Calculated properties

NH2/NH-terminated amorphous Si3N4 (4.3 NH2/nm², 4.3 NH/nm²), reaction N-H* + Ta(NMe2)5 → N-Ta(NMe2)4* + HNMe2 (Ta(NMe2)5 = pentakis(dimethylamido)tantalum), A = 1.16 nm² per cell by r2SCAN+rVV10 (remark: one patch of a glass that a learned potential made; the slab has a lower form) -> H-N distance at the transition state (a bond that the reaction forms) 1.35 Å, Ta-N distance at the transition state (a bond that the reaction forms) 2.55 Å, N-H distance at the transition state (a bond that the reaction breaks) 1.27 Å, Ta-N distance at the transition state (a bond that the reaction breaks) 2.25 Å, lower bound on the transition state's imaginary frequency 1130 cm-1, zero-point correction to the transition-state energy (relative to the separated reactants) -0.02 eV
amorphous SiO2 with a surface OH concentration of 4.1 per nm², reaction O-H* + O-Hf(NEt2)3* → (O)2Hf(NEt2)2* + HNEt2 (later ligand exchange; following O-H* + Hf(NEt2)4 → O-Hf(NEt2)3* + HNEt2; the grafted Hf is bonded to one O of the surface), A = 1.45 nm² per surface cell by r2SCAN+rVV10 (remark: one patch of a glass that a learned potential made) -> H-N distance at the transition state (a bond that the reaction forms) 1.45 Å, Hf-O distance at the transition state (a bond that the reaction forms) 2.54 Å, O-H distance at the transition state (a bond that the reaction breaks) 1.10 Å, Hf-N distance at the transition state (a bond that the reaction breaks) 2.14 Å, lower bound on the transition state's imaginary frequency 308 cm-1